HSE06 gives Li2GaBS4 [Pc] a heat of formation of -1.01 eV per atom. r2SCAN+rVV10 gives Na4RhH5 [I4/m] a heat of formation of -0.23 eV per atom.